First-principles data

| crystal | space group | functional | c33 [GPa] | c44 [GPa] | isotropic Poisson ratio (VRH) | longitudinal acoustic velocity (polycrystalline average) [km s⁻¹] | isotropic aggregate VS [km s⁻¹] | Debye temperature derived from elastic moduli [K] |
|---|---|---|---|---|---|---|---|---|
| PtZn3 | P6_3/mmc, hexagonal | GGA-PBEsol | 221.6 | 44.74 | 0.359 | 4.227 | 1.979 | 276.6 |
| YZn2Ga2 | I4/mmm | GGA-PBEsol | 135.9 | 51.14 | 0.288 | 4.593 | 2.505 | 320.0 |